rhombohedral potassium iodate | r²SCAN shifted to the HSE06 gap | zero-frequency electronic refractive index 1.89 | optical dielectric constant 3.58 | real part of the complex refractive index at 589 nm 1.95 | long-wavelength Δn 0.183 | optical birefringence at 589 nm 0.214 | ν_d 19 [experiment: KIO3 (monoclinic): refractive index = 1.832 (single crystal, at 589 nm, greatest principal value)]
HoPdSb (F-43m) | r²SCAN shifted to the HSE06 gap (remark: 4f levels left out) | zero-frequency electronic refractive index 3.88 | optical dielectric constant 15.1 | real part of the complex refractive index at 589 nm 4.39 | direct-transition absorption onset at α = 1 × 10⁴ cm⁻¹ 1.31 eV | calculated onset energy in excess of the band gap E_g 0.88 eV | direct-transition absorption onset at α = 10 × 10⁴ cm⁻¹ 1.41 eV
CdInO(AsO4) (C2/c) | r²SCAN shifted to the HSE06 gap | zero-frequency electronic refractive index 1.86 | optical dielectric constant 3.47 | real part of the complex refractive index at 589 nm 1.90 | long-wavelength Δn 0.071 | optical birefringence at 589 nm 0.071 | ν_d 32
LaTm3S6 (P21/m) | r²SCAN shifted to the HSE06 gap | zero-frequency electronic refractive index 2.49 | optical dielectric constant 6.18 | real part of the complex refractive index at 589 nm 2.65 | long-wavelength Δn 0.021 | optical birefringence at 589 nm 0.026 | direct-transition absorption onset at α = 1 × 10⁴ cm⁻¹ 2.59 eV